We ran r2SCAN on tetragonal Tl2MnBr4Cl2 in I4/mmm, #139 and found that its maximum atom-resolved spin moment is 3.095 Bohr magnetons.
When tetragonal V4MoRh5 in P4/mmm, #123 is calculated with HSE06, the N(E) within ~0.4 eV of EF is 0.746 states/eV per atom.
When the (010) facet of orthorhombic CdGeN2 in Pna2_1, #33 (slab thickness = 13.7 Å) is calculated with HSE06, the ionization potential is 6.35 eV.
We ran r2SCAN+D3(BJ) on a neutral Ga vacancy (site 1 of 2) in Ga4GeSiO10 in P-1 (32-atom cell) (remark: doubtful: the cell, or its vacuum, may be too small for this result) and found that its theoretical largest energy gap near the Fermi level is 2.281 eV and its theoretical electronic gap between occupied and empty levels is 0.386 eV.
We ran r2SCAN+rVV10 on the (001) surface of Ni2AuCu8 in C2/m (5.5 Å film) (remark: doubtful: it includes the strain energy of another functional's geometry) and found that its surface energy γ is 2.54 J m-2.
When tetragonal BaSrCaTcO6 in I-4, #82 is calculated with HSE06 (remark: doubtful: it includes the strain energy of another functional's geometry), the alloy formation enthalpy from the I4/m parent compounds Ba2CaTcO6 and Sr2CaTcO6 is 8.606 meV per atom.
When the (100) facet of orthorhombic Ba2SrGe6 in Immm, #71 (slab thickness = 4.7 Å) is calculated with HSE06, the theoretical bandgap is 0.95 eV.
When the point defect Zn(Cu) in cubic UAuCu4 in F-43m, #216 (dopant: Zn, 25%) is calculated with PBEsol (remark: not the ground state; doubtful), the N(E) within ~0.4 eV of EF is 1.210 states/eV per atom, the net spin magnetization integrated over the cell is 2.016 Bohr magnetons and the maximum atom-resolved spin moment is 1.882 Bohr magnetons.